At the PBE level, a neutral Si-on-Ge antisite in Si2CGe (P-4m2) (under -1% of biaxial strain in the (001) plane (on the ordered crystal's own axes), 32-atom cell, from the pure elements) shows a formation energy of -0.25 eV. According to PBEsol, the neutral Ru vacancy (VRu) in LaRu2Si2 (I4/mmm) (25-atom supercell, referenced to the pure elements) has a formation energy of 2.63 eV. At the r2SCAN level, a neutral Cu-on-Te antisite defect (CuTe) in pyrite copper ditelluride (in the tellurium-rich limit, using a cell of 24 atoms) (remark: doubtful: it includes the strain energy of another functional's geometry) shows a formation energy of 0.91 eV. According to PBE+D3(BJ), a neutral Sn-on-Ge antisite defect (SnGe) in Sn2CGe (R3m) (28-atom supercell, referenced to the pure elements) (remark: doubtful: it includes the strain energy of another functional's geometry) has a formation energy of 0.78 eV. According to r2SCAN, the neutral Mo vacancy (VMo) in W2MoSi6 (C222) (36-atom supercell, referenced to the pure elements) (remark: doubtful: it includes the strain energy of another functional's geometry) has a formation energy of 2.91 eV. At the PBEsol level, the neutral Si vacancy (VSi) (site 3 of 3) in ordered Ge1.5Si1.5N4 (Pm) (28-atom supercell, referenced to the pure elements) shows a formation energy of 11.46 eV. According to LDA, the neutral Al vacancy (VAl) (site 3 of 3) in ordered Al1.5Ga0.5O3 (R3) (40-atom supercell, referenced to the pure elements) (remark: doubtful: it includes the strain energy of another functional's geometry) has a formation energy of 12.63 eV. At the LDA level, the neutral C vacancy (VC) (next to 1 Si and 3 Zr) in ZrSiC2 (P3m1) (32-atom supercell, referenced to the pure elements) (remark: doubtful: it includes the strain energy of another functional's geometry) shows a formation energy of 1.16 eV. According to PBEsol, neutral interstitial N (N_i) in hexagonal niobium diboride (in the niobium-rich limit, using a cell of 24 atoms) has a formation energy of 4.37 eV. At the PBEsol level, a neutral As-on-Se antisite defect (AsSe) (site 3 of 3) in Ni4As3Se5 (R3) (24-atom supercell, referenced to the pure elements) shows a formation energy of -0.18 eV. According to PBE, a neutral Mo-on-Cr antisite defect (MoCr) in MoCrC2 (P63/mmc) (32-atom supercell, referenced to the pure elements) (remark: doubtful: it includes the strain energy of another functional's geometry) has a formation energy of 0.19 eV. At the PBE level, the neutral Zr vacancy (VZr) in ZrPtSi (Pnma) (24-atom supercell, referenced to the pure elements) shows a formation energy of 3.77 eV. According to PBEsol, neutral interstitial O (O_i) in Pd (palladium) (Fm-3m) (27-atom supercell, referenced to the pure elements) (remark: doubtful) has a formation energy of 1.48 eV. According to PBE, the neutral Y vacancy (VY) in a sheet of Y2Se3 (yttrium(III) selenide) (in the yttrium-rich limit, using a cell of 35 atoms) has a formation energy of 7.55 eV. According to PBE, the neutral Li vacancy (VLi) in LiC (Immm) (in the carbon-rich limit, using a cell of 32 atoms) has a formation energy of 4.04 eV. According to r2SCAN, neutral interstitial N (N_i) in Y3Au4 (R-3) (in the gold-rich limit, using a cell of 28 atoms) has a formation energy of -0.55 eV. At the optB88-vdW level, a neutral S interstitial in NbS2 (P63/mmc) (24-atom cell, S-rich) (remark: doubtful: it includes the strain energy of another functional's geometry) shows a formation energy of 2.08 eV. According to LDA, the neutral Sn self-interstitial (Sn_i) in Sn2Si4CGe5 (P1) (24-atom supercell, referenced to the pure elements) (remark: doubtful: it includes the strain energy of another functional's geometry) has a formation energy of 1.86 eV. According to MACE-MPA-0 (machine-learned potential), the neutral Al vacancy (VAl) in MgCu2-type cerium dialuminide (in the cerium-rich limit, using a cell of 24 atoms) has a formation energy of 1.12 eV. At the MACE-MPA-0 (machine-learned potential) level, the neutral O self-interstitial (O_i) in CdAs2O6 (cadmium metaarsenate) (P-31m) (27-atom supercell, referenced to the pure elements) shows a formation energy of 2.33 eV. At the PET-OMat-S (machine-learned potential) level, a neutral As-on-P antisite defect (AsP) (site 2 of 3) in ordered Ta0.5Nb0.5As0.25P0.75 (Cm) (24-atom supercell, referenced to the pure elements) shows a formation energy of 0.84 eV. At the PBE level, the neutral Te self-interstitial (Te_i) in chalcopyrite copper gallium telluride (I-42d) (32-atom supercell, referenced to the pure elements) shows a formation energy of 2.29 eV. According to PBEsol+D3(BJ), a neutral Sn vacancy (next to 1 Ge and 3 Sn) in Sn2GeSi (P3m1) (32-atom cell, from the pure elements) (remark: doubtful: it includes the strain energy of another functional's geometry) has a formation energy of 1.10 eV. At the PBE+D3(BJ) level, a neutral W-on-Mo antisite defect (WMo) (site 3 of 3) in ordered W0.25Mo0.75S2 (Pmm2) (24-atom supercell, referenced to the pure elements) shows a formation energy of 0.16 eV.